Task: estimate the LDA result for Sr2AgGa (Fm-3m, no. 225).
Answer: elastic constant C44 27.86 GPa, Poisson's ratio (Hill average) 0.297, longitudinal speed of sound in a polycrystal 3.399 km/s, transverse speed of sound in a polycrystal 1.826 km/s and elastic Debye temperature 202.7 K

Task: estimate the SevenNet-0 (machine-learned potential) result for NbPdSi (P63/mmc, no. 194).
Answer: elastic constant C44 57.74 GPa, Poisson's ratio (Hill average) 0.371, longitudinal speed of sound in a polycrystal 5.718 km/s, transverse speed of sound in a polycrystal 2.589 km/s and elastic Debye temperature 350.3 K